Computed values

1. CdF2·2H2O in I-4m2, scheme: MBD-FI, parts: layers: HSE06 without dispersion (on r2SCAN+rVV10's structures) E_exf (HSE06, no dispersion) 74.6 meV Å⁻²
2. TaS3 (tantalum trisulphide) in P21/m, scheme: MBD-FI, parts: layers: HSE06 without dispersion (on r2SCAN+rVV10's structures) E_exf (HSE06, no dispersion) -1.7 meV Å⁻²
3. Cu3Si4O10(OH)2 in P-1, scheme: MBD-FI, parts: layers: HSE06 without dispersion (on r2SCAN+U+rVV10's structures) E_exf (HSE06, no dispersion) -4.0 meV Å⁻²
4. BeSO4 (beryllium sulphate) in R-3, scheme: MBD-FI, parts: layers: HSE06 without dispersion (on r2SCAN+rVV10's structures) E_exf (HSE06, no dispersion) -4.2 meV Å⁻²
5. Bi3SbSe6 in Pmc21, scheme: MBD-FI, parts: layers: HSE06 without dispersion (on r2SCAN+rVV10's structures) E_exf (HSE06, no dispersion) 6.5 meV Å⁻²
6. BeSnF4 in R3, scheme: MBD-FI, parts: layers: HSE06 without dispersion (on r2SCAN+rVV10's structures) E_exf (HSE06, no dispersion) 60.5 meV Å⁻²
7. 2H-niobium(IV) selenide, scheme: MBD-FI, parts: layers: HSE06 without dispersion (on r2SCAN+rVV10's structures) E_exf (HSE06, no dispersion) -2.4 meV Å⁻²
8. WRe3ON7H4 in Pm, scheme: MBD-FI, parts: layers: HSE06 without dispersion (on r2SCAN+rVV10's structures) E_exf (HSE06, no dispersion) 90.2 meV Å⁻²
9. TaHS2 in R3m, scheme: MBD-FI, parts: layers: HSE06 without dispersion (on r2SCAN+rVV10's structures) E_exf (HSE06, no dispersion) -3.0 meV Å⁻²
10. Bi2Cr5O18 in C2, scheme: MBD-FI, parts: layers: HSE06 without dispersion (on r2SCAN+rVV10's structures) E_exf (HSE06, no dispersion) -1.8 meV Å⁻²
11. chalcostibite copper antimony disulphide in Pnma, scheme: MBD-FI, parts: layers: HSE06 without dispersion (on r2SCAN+D4's structures) E_exf (HSE06, no dispersion) 24.6 meV Å⁻²
12. B9C2N9 in Cm, scheme: MBD, parts: layers: HSE06 without dispersion (on r2SCAN+rVV10's structures) E_exf (HSE06, no dispersion) -3.7 meV Å⁻²